- B₂Al₄As₅P [P3m1]: SevenNet-l3i5 (machine-learned potential) average volume per atom 20 Å³/atom
- Ta₂Mg₂O₇ [C2/m]: AK13 CBM effective mass 2.28 m₀
- Pd₂Cr [P2₁/m]: PBEsol net magnetic moment μ 0.0 Bohr magnetons per atom
- VZrS₂Se₂ [P6̄m2]: rMS-RPBEl (remark: doubtful: it includes the strain energy of another functional's geometry) heat of formation -0.8 eV per atom
- Rh₂RuTi₃ [P4/mmm]: PET-OMat-S (machine-learned potential) polycrystalline shear modulus in the Voigt-Reuss-Hill approximation 37.55 GPa, E_Hill 105.6 GPa, elastic constant C11 206.8 GPa, elastic constant C12 187.2 GPa, elastic constant C13 161.2 GPa, elastic constant C33 244.0 GPa
- KRbSe₅ [Cm]: vdW-DF-C09 heat of formation -0.7 eV per atom
- MgAlAsSe [R3m]: PBEsol heat of formation -0.8 eV per atom
- Ga₄Pb₄GeS₁₂ [P4̄2₁c], +1.2% isotropic strain within the (001) plane: HSE06 (001) out-of-plane strain -0.792 %
- ordered AlTe₀.₅Se₀.₂₅S₀.₂₅ [R3m]: HSE06+D3(BJ) CBM effective mass 0.40 m₀
- krypton (Kr) [P6₃/mmc], P = 0.5 GPa: TASK CBM effective mass 0.49 m₀ [expt.: Kr (solid, Fm-3m) at ambient pressure: electron mass = 0.5 m_e (from Wannier series of methyl iodide impurity, impurity absorption spectra)]
- CdSb₂ [Pa3̄]: LDA (remark: without LO-TO splitting) maximum zone-center phonon frequency (no LO-TO splitting) 160 1/cm
- HfO2 [Pca21]: DD-RSH-CAM theoretical E_gap 7.1 eV [expt.: HfO2 (phase not stated): band gap = 5.65 eV (300 K)]